DFT results

Within r2SCAN+rVV10, a free-standing (001) slab of monoclinic (P21/c) Hf0.5Zr0.5O2 with 6 cation layers (Hf and Zr in alternate planes, 2×1 cell, bare, doped with 1 Be for Hf and 1 O vacancy per 53 Å² cell, dopants in the outermost cation layer at the face with the lower vacuum level before doping) (remark: this method missed its lab check) is found to have an E_seg of Be from mid-film, negative = favorable of -1.890 eV per Be.